Ge$_2$SnS$_2$Se (P3m1); r2SCAN (remark: doubtful: it relaxed to a cell whose proportions differ from the given one's by over 8%; without LO-TO splitting); highest zone-center phonon frequency: 273 cm⁻¹
Zr$_3$CuZn$_2$ (P4mm); MACE-MPA-0 (machine-learned potential) (remark: without LO-TO splitting); highest zone-center phonon frequency: 166 cm⁻¹
BaTiMnBi$_2$O (Pmmm); r2SCAN (remark: doubtful; without LO-TO splitting); highest zone-center phonon frequency: 375 cm⁻¹
Cu$_2$ZnGeTe$_4$ (I$\bar{4}$), uniaxial strain ∥ [100]: +2%; LDA (remark: without LO-TO splitting); highest zone-center phonon frequency: 212 cm⁻¹
CaBiSbF$_8$ (Cm); r2SCAN+D3(BJ) (remark: without LO-TO splitting); highest zone-center phonon frequency: 594 cm⁻¹
GaBNP (Pmc2$_1$); PET-OMAD-S (machine-learned potential) (remark: without LO-TO splitting); highest zone-center phonon frequency: 835 cm⁻¹
PbO (I4/m); rVV10 (remark: without LO-TO splitting); highest zone-center phonon frequency: 474 cm⁻¹
HfTiN$_2$S (I4mm), +1% (001) biaxial strain, out-of-plane dimension fixed; PET-OMAD-S (machine-learned potential) (remark: without LO-TO splitting); highest zone-center phonon frequency: 641 cm⁻¹
CaCd$_2$ZnSe$_4$ (R3m), under 2 GPa pressure; HSE06 (remark: without LO-TO splitting); highest zone-center phonon frequency: 269 cm⁻¹
ZrFe$_4$Au (F$\bar{4}$3m), ε$_{biax}$ = -1.5% in the (001) plane; PBEsol (remark: without LO-TO splitting); highest zone-center phonon frequency: 330 cm⁻¹
CaWO4 (I41/a), -2% uniaxial strain along [001]; PBEsol (remark: without LO-TO splitting); highest zone-center phonon frequency: 906 cm⁻¹ [experiment: unstrained CaWO4 (scheelite, I41/a): highest zone-centre phonon = 912 cm⁻¹ (single crystal, Raman, Ag mode)]
CuAuCdGeS$_3$Te (P1); PBEsol (remark: without LO-TO splitting); highest zone-center phonon frequency: 348 cm⁻¹
NbCoCu$_4$ (F$\bar{4}$3m); SevenNet-0 (machine-learned potential) (remark: without LO-TO splitting); highest zone-center phonon frequency: 369 cm⁻¹
MgGa2Se2Te2 (P1); PET-OMat-S (machine-learned potential) (remark: without LO-TO splitting); highest zone-center phonon frequency: 265 cm⁻¹
SrPtBi$_2$ (Cmmm); PET-OMAD-S (machine-learned potential) (remark: without LO-TO splitting); highest zone-center phonon frequency: 154 cm⁻¹
Ba$_4$As$_2$HBr (R$\bar{3}$m); SevenNet-0 (machine-learned potential) (remark: doubtful: it relaxed to a cell whose proportions differ from the given one's by over 8%; without LO-TO splitting); highest zone-center phonon frequency: 631 cm⁻¹